Calculated properties

* hydroxylated α-cristobalite SiO2(101) with 4.9 single silanols per nm², reaction O-GaMe2* + H2O → O-GaMe(OH)* + CH4 (co-reactant's ligand exchange; following O-H* + GaMe3 → O-GaMe2* + CH4; the grafted Ga is bonded to one O and one OH of the surface), 1.63 nm² cell: transition-state theory on HSE06-D3(BJ)//r2SCAN+rVV10 (remark: r2SCAN+rVV10 missed its lab check on barriers) log10 k_ads→TS (k in s⁻¹) at 400 °C 3.0
* H-covered Si(100)-(2×1) at 1 ML (one H per dimer atom), reaction Si-H* + SiH3(NiPr2) → Si-SiH3* + HNiPr2 (ligand exchange on a hydrogen-ended surface), 1.18 nm² cell: transition-state theory on rev-vdW-DF2//r2SCAN+rVV10 (remark: not checked against measurements) log10 k_ads→TS (k in s⁻¹) at 100 °C -1.7, log10 k_ads→TS (k in s⁻¹) at 200 °C 1.2, log10 k_ads→TS (k in s⁻¹) at 300 °C 3.1, log10 k_ads→TS (k in s⁻¹) at 400 °C 4.5
* otherwise clean Si(001)-2×1, reaction BH2* → BH* + H* (decomposition of an adsorbed fragment; the group's H moves to a surface Si atom that is three or more bonds from its site, and its B atom bonds to a surface Ge atom that is bonded to its site) at the two atoms of one dimer (Ge-BH2 and Ge-H), 2.36 nm² cell: transition-state theory on r2SCAN+rVV10 (remark: this method missed its lab check on barriers; a state with two lone dangling bonds may have a lower, spin-polarized form; the surface rearranged as it relaxed) lg(k/s⁻¹) at 400 °C 2.3, lg(k/s⁻¹) at 600 °C 4.7, lg(k/s⁻¹) at 800 °C 6.3, lg(k/s⁻¹) at 1000 °C 7.4